compound & theory & energy of the broken-symmetry doublet relative to the quartet [kJ/mol] \\
\hline
gaseous RhF6 & ωB97M(2)//PBE0-D3(BJ) & 42.1 \\